DFT results

At the PBEsol level, CdHfRe2Fe2 in Pm shows a mean distance from Cd to its 16 nearest neighbours of 2.980 Å.